Calculated properties

According to DFT (PBEsol), the band of the antisymmetric Mo-Cl stretch of Cl bonded to Mo (the lower in wavenumber of 2 such; one mode per cell) at the reacting site before the step O-MoCl4* + AlMe3 → O-MoMeCl3* + AlMe2Cl (earlier: MoCl5 binds at O-H and loses Cl as HCl) on OH-terminated α-cristobalite SiO2(101) with 4.9 single Si-OH groups per nm² (computational cell 1.6 nm² in area) (remark: such values missed their lab check in r2SCAN+rVV10; less sure, as it couples to atoms that were held) has a harmonic vibrational wavenumber ν̃ of 384 1/cm. According to optB88-vdW//rev-vdW-DF2, the reaction Ta((CH3)3CN)(N(CH3)2)3(NH2)* + H* → Ta((CH3)3CN)(N(CH3)2)2(NH2)* + HN(CH3)2* on N-terminated ε-TaN(10-11) (remark: the same calculation in rev-vdW-DF2 missed its lab check; only an estimate, as no saddle converged; further bonds break past the saddle) has an activation barrier with respect to the separately adsorbed reactants of 1.99 eV. At the rev-vdW-DF2 level, the reaction W(CH3)6* + H* → W(CH3)5* + CH4* on Si-terminated tetragonal WSi2(112) precovered with 7.2 H per nm² (1.24 nm² cell) (remark: this method missed its lab check on clean surfaces' barriers) shows a change in transition-state energy from the clean surface, with both energies relative to the gas of -0.34 eV. At the HSE06-D3(BJ) on r²SCAN+rVV10 geometries level, an antiparallel bilayer of H-WTe2 midway between AbA BaB and AbA CbC stacking (site letters run upward through the stack, cations lowercase and anions uppercase) (remark: not checked against measurements; sensitive to the layer spacing, which this method didn't relax) shows a relative energy with respect to AbA BaB stacking of 73.83 meV per unit cell. According to r²SCAN+rVV10 with HSE06 band edges, interstitial Si in zinc-blende CdTe (F-43m) (in the growth that favours it most, with chemical potentials relative to the elements of 0 eV for Si) (remark: a lower state may be missing; not checked against measurements) has a formation energy E_f of the defect with charge +3 for a Fermi level at the top of the valence band of 1.44 eV, a formation energy E_f of the defect with charge +2 for a Fermi level at the top of the valence band of 1.22 eV, a formation energy E_f of the defect with charge +1 for a Fermi level at the top of the valence band of 2.38 eV, a formation energy E_f of the defect with charge 0 for a Fermi level at the top of the valence band of 3.32 eV, a formation energy E_f of the defect with charge -1 for a Fermi level at the top of the valence band of 5.12 eV and a formation energy E_f of the defect with charge -2 for a Fermi level at the top of the valence band of 6.82 eV. According to r²SCAN+rVV10, Se-substituted polar orthorhombic ZrO2 (Pca2_1) with Se on 1.56% of the anion sites (stress-free Zr32O63Se supercell, uniform polarization switching with interchange of the polar and nonpolar layers) has a mean anion shift relative to the cation sublattice of 0.565 Å and an effective charge per anion over the polarisation reversal path of -1.96 e. According to PBEsol + Kubo-Greenwood, structurally amorphous Ti60Si15C25 (melt-quench model, fixed atomic positions) (remark: the same calculation in r2SCAN missed its lab check on glasses; some light atoms bonded to each other; a learned potential made the glass) has an electrical resistivity in the T → 0 limit of 213 micro-ohm cm. At the B3LYP-D4/C-PCM level, the second transition state (TS2) for breaking the Si-N bond of the Si3N4 model cluster Si(OH)3-NHSiH3 with H3PO4 in water (1 further explicit water, etchant at 1 mol/L, associative path; at this point: Si-N breaks) shows a Si–N(leaving group) distance of 2.532 Å and an imag. freq. (abs. value) of 124 1/cm. According to HSE06 on r²SCAN geometries, an O atom (bonded to 3 Ga; to 2 Ga without the defect; 2.83 Å from the defect) at an O vacancy with one H 3.6 Å away (charge -1; as H on metal; the missing O was bonded to 1 Ga and 3 Zn; the metals nearest to the vacant site are Zn at 1.2 Å, Ga at 1.6 Å, Zn at 2.4 Å, Ga at 3.0 Å and Ga at 3.5 Å) in amorphous 1:3:2 indium-gallium-zinc oxide (remark: such values missed their lab check; a learned potential made the glass; metals trap two of the electrons, and in HSE06 such forms are almost never as stable as charge +1) has a C_Q(¹⁷O) of 4.36 MHz. At the r²SCAN with HSE06 band edges level, titanium-site cerium (CeTi) in tetragonal PbTiO3 (P4mm, No. 99) (remark: a charge may not be stable; a further charge may be stable; not checked against measurements) shows a highest stable charge state of 2 e. At the r²SCAN+rVV10 level, the reaction As-Se + H2 → As-H + H-Se of one molecule with one As-Se bond in amorphous As2Se3 (at one 2.42 Å bond picked as typical, with the attacked As bonded to 3 Se, and the leaving Se to 2 As at an angle of 91° to the bond) (remark: a learned potential made the glass; the attacked bond doesn't fully break) shows a change in zero-point energy from the isolated gas molecule and empty glass to the transition state of 0.01 eV and a change in zero-point energy on reaction (from the free molecule and the empty glass) of 0.12 eV. At the RPBE ΔSCF on r²SCAN+rVV10 geometries level, a C atom (bonded to 3 C and Ru, and to W of the surface) of intact adsorbed (2,4-dimethylpentadienyl)(ethylcyclopentadienyl)ruthenium on pristine tungsten (110) substrate (0.88 nm⁻² coverage) (remark: not checked against measurements; partly dissociated, with a bond stretched by over 18%) shows a core-level C 1s binding-energy shift (relative to C bonded to 3 C and Ru in gaseous Ru(EtCp)(dmpd), 1.43, 1.43, 1.50 and 2.15 Å from its heavy neighbours, after adding the adsorbate-free surface's work function) of -0.51 eV. According to HSE06-D3(BJ)//r²SCAN+rVV10, the ligand transfer Cl* + Hacac → acac* + HCl, which hands acac to a top Ga atom (originally bonded to 3 N and 2 Cl) on 3/4-ML Cl-covered GaN(0001) (ML = one Cl per top Ga) (periodic surface cell, 1.05 nm² in area) (remark: not checked against measurements; other bonds change too; the polar slab has an unscreened field) has a reaction energy from the separated reactants to the separated products of -0.01 eV and a reaction energy before product desorption, relative to the separated reactants of 0.16 eV. According to r²SCAN on r²SCAN+rVV10 geometries, a surface Hf atom (bonded to 3 O and 4 F, and to O of the adsorbate; 2.2 Å below the adsorbate-free surface's top heavy atom) beside intact adsorbed dicobalt hexacarbonyl tert-butylacetylene on fluorinated m-HfO2(-111) at a coverage of 18.3 F atoms nm⁻² (0.76 nm⁻² coverage) (remark: the surface is metastable, as it has a lower form; a bond of the surface opens; less sure, as electrons probably drifted into a level that the hole pulls down) has a q_Bader(Hf) with the core hole (hole charge included) of 2.80 e. According to binary-encounter-Bethe (BEB) theory on G0W0 levels//ωB97X-D3(BJ), gaseous MoCl2Br (name: bromodichloromolybdenum) (remark: not checked against measurements) has a rate coefficient for ionization by electron impact (Maxwell–Boltzmann distribution, k_BT_e = 2 eV) of 4.6e-16 m³/s, a rate coefficient for ionization by electron impact (Maxwell–Boltzmann distribution, k_BT_e = 3 eV) of 3.8e-15 m³/s, a rate coefficient for ionization by electron impact (Maxwell–Boltzmann distribution, k_BT_e = 5 eV) of 2.5e-14 m³/s and a rate coefficient for ionization by electron impact (Maxwell–Boltzmann distribution, k_BT_e = 10 eV) of 1.2e-13 m³/s. At the hybrid DFT (HSE06) level, germanium on the gallium site with added hydrogen near the interface of a-HfO2 on a-InGaZnO4 (in the amorphous InGaZnO4, 2.9 Å away from interface 1) (remark: one site in one model; not checked against measurements) shows a reaction energy of passivation with H2 as the atomic reservoir, E_F at midgap of amorphous InGaZnO4 (negative if exothermic) of -1.75 eV.